DFT results

Crystal & System & Theory & Remark & Result \\
\hline
gallium zinc oxide (amorphous, 2 Ga per 1 Zn) & O atom (bonded to 2 Ga and 1 Zn; 3.12 Å from the defect) at an O vacancy with one H 2.8 Å away (charge -1; as H on metal; the missing O was bonded to 2 Ga and 1 Zn; the metals nearest to the vacant site are Ga at 1.5 Å, Ga at 1.5 Å, Zn at 2.6 Å, Ga at 3.5 Å and Zn at 3.5 Å) & r2SCAN & such values missed their lab check; a learned potential made the glass; metals trap two of the electrons & quadrupole coupling C_Q of ¹⁷O 6.69 MHz; field-gradient asymmetry η 0.25 \\
amorphous phase of In-Ga-Zn-O with 1:4:1 cation stoichiometry & Ga atom (with a share of the trapped electrons; neighbours O at 1.84, 1.92 and 2.01 Å; nearest metal In at 2.61 Å; 2.63 Å from the defect) at interstitial H (charge -1; as a hydroxyl; nearest metals Ga at 2.5 Å, Ga at 2.6 Å, In at 2.8 Å, Ga at 2.8 Å and Ga at 3.6 Å) & HSE06 on r2SCAN geometries & such values missed their lab check; a learned potential made the glass; metals trap two of the electrons, and in HSE06 such forms are almost never as stable as charge +1 & quadrupole coupling C_Q of ⁷¹Ga -25.1 MHz; field-gradient asymmetry η 0.67 \\